Computed values

L21 Co₂FeAl(100)/orthorhombic AgCuS(010) interface
functional: r2SCAN+rVV10
remark: this method failed a lab check: work of separation
work of separation: 2.95 J/m²

P63/mmc LiO(11-20) on Ia-3 Lu2O3(110)
functional: r2SCAN+rVV10
work of separation: 1.72 J/m²
shortest distance across: 1.84 Å
interface dipole: 0.0935 eV

bcc V(100)/tetragonal MgSiAs₂(001) interface
functional: r2SCAN+rVV10
remark: this method failed a lab check: work of separation
work of separation: 3.18 J/m²

β′-NbRu(111)/trigonal Si₃N₄(10-10) interface
functional: r2SCAN+rVV10
remark: this method failed a lab check: work of separation
work of separation: 3.71 J/m²